Calculated properties

Crystal & Symmetry & Case & Method & Volume change [%] \\
\hline
strontium lead phosphide SrPbP & P-6m2, no. 187 & pressure: 2 GPa & DFT-PBE & -4.999 \\
strontium aluminum hafnium oxide SrAl2HfO6 & P4/mmm, no. 123 & pressure: 15 GPa & DFT-PBEsol & -6.127 \\
Zr-Pd-Au-Zn compound ZrPd4AuZn2 & R-3m, no. 166 & pressure: 10 GPa & DFT-PBE & -5.983 \\
Zr2HfCN2 & P3m1, no. 156 & pressure: 4 GPa & DFT-PBE & -1.567 \\
Ni-Cu-Sn compound Ni3Cu3Sn2 & R-3m, no. 166 & pressure: 5 GPa & DFT-PBE & -3.312 \\
TiTaW2N4 & P3m1 & at 4.5 GPa & DFT-PBE & -1.809 \\
MoNbS3Se & P3m1, no. 156 & pressure: 4.5 GPa & PBE+D3(BJ) & -6.490 \\
CdSiAs2 & P3m1 & at 1 GPa & DFT (LDA) & -1.588 \\
cesium barium zirconium sulfide Cs2BaZrS4 & P-3m1, no. 164 & pressure: 1 GPa & DFT-PBE & -3.655 \\
Ag3LiH4F8 & R-3m, no. 166 & pressure: 1.5 GPa & DFT-PBEsol & -3.306 \\
ordered W0.5Mo0.5Te2 & P-6m2, no. 187 & pressure: 6 GPa & rev-vdW-DF2 & -9.907 \\
lead titanium tin oxide Pb2TiSnO6 & I4mm, no. 107 & pressure: 6 GPa & DFT-PBE & -13.44 \\